DFT (PBEsol) predicts that BaLaTe2 [No. 166] has an elastic stiffness c13 of 37.49 GPa, an elastic stiffness c33 of 63.41 GPa, an elastic stiffness c44 of 39.76 GPa, a direction-averaged ωp of 3.627 eV, an unscreened plasma energy in the basal plane of 3.653 eV and a Drude ħω_p (c-axis component) of 3.573 eV.